Simulation summary

CaPd2Ge2 [No. 139], crystal structure from r2SCAN by LAK + Boltzmann transport with a constant mean free path (remark: the same calculation in r2SCAN missed its lab check) -> ordinary low-field Hall coefficient RH for B ∥ a at 295 K (negative for electrons) 0.470 ×10⁻¹⁰ m³/C, low-field ordinary Hall coeff. (295 K, B ∥ c, n-type negative) 0.922 ×10⁻¹⁰ m³/C, ordinary Hall effect (OHE) coefficient averaged over orientations at 295 K (weak field, negative for electrons) 0.621 ×10⁻¹⁰ m³/C